DFT results

TiP-type ZrAs was studied in r²SCAN+rVV10, from the Fermi surface, where its direction-averaged plasma frequency equals 2.97 eV. Within r²SCAN+rVV10, from the Fermi surface, rhombohedral Zr4P3Te2 [R-3m] is found to have a direction-averaged plasma frequency of 3.30 eV. Within r²SCAN+rVV10, from the Fermi surface, tetragonal YTl2O [P4/nmm] is found to have a direction-averaged plasma frequency of 5.68 eV. tetragonal K2PdH5 [P4/mmm] was studied in r²SCAN+rVV10, from the Fermi surface, where its direction-averaged plasma frequency equals 3.10 eV. Within r²SCAN+rVV10, from the Fermi surface, hexagonal Y5Ir3 [P6_3/mcm] is found to have a direction-averaged plasma frequency of 2.14 eV. orthorhombic Cs2Au [Cmcm] was studied in r²SCAN, from the Fermi surface, where its direction-averaged plasma frequency equals 1.98 eV. Within r²SCAN, from the Fermi surface, Ta3Se2 [I4/mmm] is found to have a direction-averaged plasma frequency of 4.29 eV. Ba2TaS4 [I4/mmm] was studied in r²SCAN+rVV10, from the Fermi surface, where its direction-averaged plasma frequency equals 2.72 eV. Within r²SCAN, from the Fermi surface, hexagonal MgGa2 [P6_3/mmc] is found to have a direction-averaged plasma frequency of 5.01 eV. Within r²SCAN, from the Fermi surface, tetragonal NaNb3O4 [P-4m2] is found to have a direction-averaged plasma frequency of 2.56 eV. Within r²SCAN+rVV10, from the Fermi surface, orthorhombic Ca2PdH5 [Cmmm] is found to have a direction-averaged plasma frequency of 1.98 eV. Within r²SCAN, from the Fermi surface, Ca3Rh2Ge3 [Cmcm] is found to have a direction-averaged plasma frequency of 2.83 eV. Within r²SCAN, from the Fermi surface, tetragonal Fe2CuGe [P4/mmm] is found to have a direction-averaged plasma frequency of 3.81 eV. Zr2Cu [I4/mmm] was studied in r²SCAN, from the Fermi surface, where its direction-averaged plasma frequency equals 3.82 eV. rhombohedral MgTiH4 [R-3m] was studied in r²SCAN, from the Fermi surface, where its direction-averaged plasma frequency equals 3.74 eV. Within r²SCAN+rVV10, from the Fermi surface, rhombohedral PtTe [R-3m] is found to have a direction-averaged plasma frequency of 6.12 eV. Within r²SCAN+rVV10, from the Fermi surface, orthorhombic ZrP2 [Pnma] is found to have a direction-averaged plasma frequency of 2.28 eV. ZrTiNi3Pt3 [P63/mmc] was studied in r²SCAN, from the Fermi surface, where its direction-averaged plasma frequency equals 1.61 eV. monoclinic PaP3 [C2/m] was studied in r²SCAN, from the Fermi surface, where its direction-averaged plasma frequency equals 2.49 eV. Ti3P [I-4] was studied in r²SCAN, from the Fermi surface, where its direction-averaged plasma frequency equals 1.44 eV. Within r²SCAN, from the Fermi surface, cubic MgAu2Al [Fm-3m] is found to have a direction-averaged plasma frequency of 8.71 eV. ScCuSn [F-43m] was studied in r²SCAN, from the Fermi surface, where its direction-averaged plasma frequency equals 1.49 eV. Within r²SCAN+rVV10, from the Fermi surface, tetragonal Ca2Ni(CN2)N [P4/mbm] is found to have a direction-averaged plasma frequency of 2.33 eV. Ba3SnN [Pm-3m] was studied in r²SCAN, from the Fermi surface, where its direction-averaged plasma frequency equals 2.86 eV. cubic ScNi [Pm-3m] was studied in PBE, from the Fermi surface, where its direction-averaged plasma frequency equals 6.26 eV. orthorhombic AuTe2Br [Cmcm] was studied in r²SCAN+rVV10, from the Fermi surface, where its direction-averaged plasma frequency equals 1.40 eV. Within r²SCAN, from the Fermi surface, TaNbB4 [P6/mmm] is found to have a direction-averaged plasma frequency of 8.74 eV. CsY3Zn4Te2 [P63/mmc] was studied in r²SCAN, from the Fermi surface, where its direction-averaged plasma frequency equals 2.02 eV. orthorhombic Ca2RuO4 [Cmce] was studied in r²SCAN, from the Fermi surface, where its direction-averaged plasma frequency equals 2.56 eV. NaAuGa [Imm2] was studied in r²SCAN, from the Fermi surface, where its direction-averaged plasma frequency equals 4.72 eV. Within r²SCAN, from the Fermi surface, Ni2P [P-62m] is found to have a direction-averaged plasma frequency of 3.77 eV. orthorhombic Nb5B8Cl2 [Immm] was studied in r²SCAN+rVV10, from the Fermi surface, where its direction-averaged plasma frequency equals 4.60 eV.